Simulation summary

At the HSE level, a S-on-O substitution adjacent to F in an interstitial position (S(O)–Fᵢ) in monoclinic hafnium oxide [P2₁/c, no. 14] (remark: S_O–F_i can rearrange into a lower defect; shallow levels aren't counted) shows a lowest stable charge of -1 e.